- TaNbC$_2$ (110) surface in No. 123, 6.6 Å thick film: DFT (LDA) average distance from each atom to its closest neighbor 2.133 angstrom, height difference between the highest and lowest nuclei in the film 4.569 angstrom, minimum interatomic distance 2.056 angstrom
- W$_2$Ag (010) surface in No. 69, 8.9 Å thick film: DFT-PBE average distance from each atom to its closest neighbor 2.687 angstrom, height difference between the highest and lowest nuclei in the film 7.084 angstrom, minimum interatomic distance 2.533 angstrom
- WSTe in No. 164, free-standing 2D crystal, 1 ML: PBE+D3(BJ) average distance from each atom to its closest neighbor 2.526 angstrom, thickness excluding van der Waals radii 3.408 angstrom, lattice constant a 3.329 angstrom
- InGaO$_2$ in No. 160, free-standing 2D crystal, 4-layer-thick film: PBE+D3(BJ) average distance from each atom to its closest neighbor 2.044 angstrom, thickness excluding van der Waals radii 23.94 angstrom, average spacing between adjacent layers 6.572 angstrom